## BaAl₂Ge₂ (I4/mmm, no. 139), at the r2SCAN equilibrium geometry
r²SCAN with spin–orbit coupling + Boltzmann transport with a constant mean free path results
remark: the same calculation in r2SCAN missed its lab check
ordinary weak-field Hall coefficient at 295 K (negative if electron-like) (field along a): 22.5 ×10⁻¹⁰ m³/C
ordinary weak-field Hall coefficient at 295 K (negative if electron-like) (field along c): -5.46 ×10⁻¹⁰ m³/C
ordinary weak-field Hall coefficient at 295 K (negative if electron-like) (averaged over directions): 13.2 ×10⁻¹⁰ m³/C